First-principles data

We ran r2SCAN+rVV10 on ordered LiI0.5Br0.25Cl0.25 in Pmn21, #31 and found that its me*[001] is 0.39 m0, its electron mass parallel to the b-axis is 0.41 m0 and its electron effective mass me* along the a direction is 0.47 m0.

When Mg5Pd2Sn4 in Pbam, #55 is calculated with r²SCAN, the N(EF) with SOC is 0.30 per eV per atom.

When Ni2Rh3Cu in C2/c is calculated with r²SCAN, the Ni 3d projected DOS at the Fermi level (states/eV per Ni atom) is 1.23, the Rh 4d projected DOS at the Fermi level (states/eV per Rh atom) is 1.24 and the Cu 3d projected DOS at the Fermi level (states/eV per Cu atom) is 0.30.

We ran r²SCAN on SrCa2Ag4 in Immm, #71 and found that its shortest Ag–Ag distance is 2.75 Å, its nearest-neighbour Ca–Ag distance is 3.13 Å and its nearest-neighbour Sr–Ag distance is 3.38 Å.

When Mg4Pd2Cu in R-3m is calculated with r²SCAN, the L* is 90, the a* is 0.00, the CIELAB b* is 14 and the chroma C* is 14.

We ran r2SCAN+U+rVV10 on LiFeBr4 in I-4, #82 and found that its splitting between the top valence band and the next same-spin band is 0.04 eV.

We ran r2SCAN+rVV10 on C16H28O2S2Si4 in P-1, #2 and found that its electron band mass is 17.00 m0.

We ran r2SCAN+rVV10 on Ag2Te3S in Cc and found that its Pugh ratio (K/G) is 1.52, its P-wave velocity VP is 2.50 km s⁻¹, its transverse sound velocity is 1.48 km s⁻¹, its mean sound velocity vm is 1.64 km s⁻¹, its TD is 165 K and its minimum lattice thermal conductivity κ_min is 0.35 W m⁻¹ K⁻¹.

We ran r²SCAN on Y3Ag4Sn4 in Immm and found that its DOS at the Fermi level is 0.21 per eV per atom.

When Sc6NbAl3 in P21/m, #11 is calculated with r²SCAN, the DOS at the Fermi level is 0.82 per eV per atom.

We ran r²SCAN on the 119Sn Mössbauer effect in SrPtSnSi2 in I4mm, #107 and found that its isomeric shift of Sn referred to CaSnO3 or SnO2 is 1.92 mm/s, its quadrupolar splitting for Sn is 0.73 mm/s, its Sn-site Vzz is -8.76 ×10²¹ V/m² and its (Vxx − Vyy)/Vzz at the Sn site is 0.00.

We ran r²SCAN on Au5Bi4 in I4/mmm, #139 and found that its nearest-neighbour Au–Bi distance is 2.86 Å.